Simulation summary

Ti₁₀AlGa in #12 | WC (remark: doubtful: it includes the strain energy of another functional's geometry) | excess enthalpy over a mechanical mixture of Cmmm Ti₅Al and Cmmm Ti₅Ga: 0.860 meV/atom